First-principles data

[harmonic transition-state theory on rev-vdW-DF2] reaction Ni(acac)2* → Ni(acac)* + acac* on Al/Ni-terminated NiAl(110) precovered with 2.4 CH3 per nm², 1.64 nm² cell, acac: acetylacetonate (remark: this method missed its lab check on clean surfaces' barriers; any barrier to entering the layer is left out; only an estimate, as no saddle converged; may be too fast, as any rise to the separated fragments isn't counted): log10 of the reactive sticking probability at 300 °C, assuming no blocking by the layer = 0.0
[harmonic transition-state theory on r2SCAN+rVV10//rev-vdW-DF2] bond scission in AlH(CH3)2* forming Al(CH3)2* + H* on Al-terminated θ-CuAl2(001) after preadsorption of 21.9 Cu atoms nm⁻², periodic surface cell of 1.46 square nanometres (remark: the same calculation in rev-vdW-DF2 missed its lab check on clean surfaces' barriers; the layer has a lower arrangement that the search missed; the barrier may be too high, as the path starts above the reactants' lowest state; the surface itself rearranges; counts from the reactant's rearranged layer; the layer is metastable): common logarithm of the reaction probability per molecule striking the surface from the gas at 300 °C = 0.0
[harmonic transition-state theory on r2SCAN+rVV10//rev-vdW-DF2] MoOCl4* dissociation to MoCl4* + O* on B/Mo(110) with 23.2 B atoms/nm², periodic surface cell of 1.12 square nanometres (remark: the same calculation in rev-vdW-DF2 missed its lab check on clean surfaces' barriers; an earlier saddle may be higher; may be too fast, as any rise to the separated fragments isn't counted): common logarithm of the reaction probability per molecule striking the surface from the gas at 300 °C = 0.0
[harmonic transition-state theory on optB88-vdW//rev-vdW-DF2] (CH3)3CNH2* dissociation to CH3C(CH2)(CH3)NH2* + H* on F/Ir(111) with 11.6 F atoms/nm², periodic surface cell of 1.03 square nanometres (remark: the same calculation in rev-vdW-DF2 missed its lab check on clean surfaces' barriers; any barrier to entering the layer is left out; may be too fast, as any rise to the separated fragments isn't counted): log10 of the reactive sticking probability at 300 °C, assuming no blocking by the layer = 0.0
[harmonic transition-state theory on r2SCAN+rVV10//rev-vdW-DF2] reaction Ru(EtCp)(dmpd)* → Ru(CH3C(CH)CHC(CH2)CH3)(EtCp)* + H* on Ru(0001) precovered with 3.8 NH per nm², 1.59 nm² cell, dmpd: 2,4-dimethylpentadienyl (remark: the same calculation in rev-vdW-DF2 missed its lab check on clean surfaces' barriers; any barrier to entering the layer is left out; may be too fast, as any rise to the separated fragments isn't counted): log10 of the reactive sticking probability at 300 °C, assuming no blocking by the layer = 0.0
[harmonic transition-state theory on rev-vdW-DF2] TiCl4* → TiCl3* + Cl* on Si-terminated C54-TiSi2(111) with 17.6 Ti/nm² preadsorbed, periodic surface cell of 1.36 square nanometres (remark: this method missed its lab check on clean surfaces' barriers; the program warned about an electronic state; may be too fast, as any rise to the separated fragments isn't counted): common logarithm of the reaction probability per molecule striking the surface from the gas at 300 °C = 0.0
[harmonic transition-state theory on r2SCAN+rVV10//rev-vdW-DF2] reaction H2* → 2 H* on Si-terminated tetragonal MoSi2(112) precovered with 14.5 O per nm², periodic surface cell of 1.24 square nanometres (remark: the same calculation in rev-vdW-DF2 missed its lab check on clean surfaces' barriers; the layer has a lower arrangement that the search missed; the surface itself rearranges; may include a further rebuilding of the surface): log10 of the reactive sticking probability at 300 °C, assuming no blocking by the layer = -11.3
[harmonic transition-state theory on RPBE//rev-vdW-DF2] reaction Rh(C2H4)2(Cp)* → Rh(cyclo[CCHCHCHCH])(C2H4)2* + H* on Rh(111) precovered with 1.9 (Cp) per nm², periodic surface cell of 1.57 square nanometres (remark: any barrier to entering the layer is left out; may be too fast, as any rise to the separated fragments isn't counted): log10 of the reactive sticking probability at 300 °C, assuming no blocking by the layer = -15.5
[harmonic transition-state theory on RPBE//rev-vdW-DF2] elementary step SiI2(CH3)2* + * → SiI(CH3)2* + I* on Cu(111): common logarithm of the reaction probability per molecule striking the surface from the gas at 300 °C = -13.9
[harmonic transition-state theory on rev-vdW-DF2] reaction RuO4* → RuO3* + O* on Al-terminated RuAl(100) precovered with 6.5 CH3 per nm², periodic surface cell of 1.07 square nanometres (remark: this method missed its lab check on clean surfaces' barriers; the barrier may be too high, as the path starts above the reactants' lowest state; the saddle has no imaginary mode on a rigid slab; the layer rearranges into a higher form than its reference, and a lower one may exist; may be too fast, as any rise to the separated fragments isn't counted): log10 of the reactive sticking probability at 300 °C, assuming no blocking by the layer = 0.0
[harmonic transition-state theory on r2SCAN+rVV10//rev-vdW-DF2] I scission step SiI3OC(CH3)(CHC(CH3)(O))* → SiI2OC(CH3)(CHC(CH3)(O))* + I* on the Co/Si termination of CoSi(100) (remark: the same calculation in rev-vdW-DF2 missed its lab check on barriers; the slab's lower magnetic state isn't used): common logarithm of the reaction probability per molecule striking the surface from the gas at 300 °C = 0.0
[harmonic transition-state theory on RPBE//rev-vdW-DF2] dissociation of adsorbed AlClI2 into adsorbed AlI2 and Cl on the Al/Rh-terminated RhAl(110) surface (remark: the saddle has no imaginary mode on a rigid slab): common logarithm of the reaction probability per molecule striking the surface from the gas at 300 °C = 0.0